Calculated properties

ordered SnS0.2Te0.8 [R-3m] by MACE-MPA-0 (machine-learned potential) => bulk modulus 40 GPa
CoAuS2 [P2/c] by optB88-vdW => bulk modulus 109 GPa
SrNbSe3 [Pm-3m] by MACE-MPA-0 (machine-learned potential) => bulk modulus 70 GPa
Ru5WSi4 [P4/mmm] by SevenNet-0 (machine-learned potential) => bulk modulus 275 GPa